DFT results

HSE06 run on monoclinic ZrO2 (P21/c), N on O's site next to Sr on Zr's site, charge +2, spin 1/2, on the O site with 3 Zr at a mean 2.09 Å, about C1 symmetry, nucleus: Zr with 7 O at 2.01 to 2.35 Å, 3.15 Å from the atom with the most spin (remark: the isotropic part is numerically unsure by about 3 MHz; the isotropic part lacks core polarization) finished: zirconium-91 principal hyperfine coupling (smallest in magnitude) = -11.5 MHz, zirconium-91 principal hyperfine coupling (intermediate in magnitude) = -11.8 MHz, largest-magnitude principal value of the ⁹¹Zr hyperfine tensor = -18.3 MHz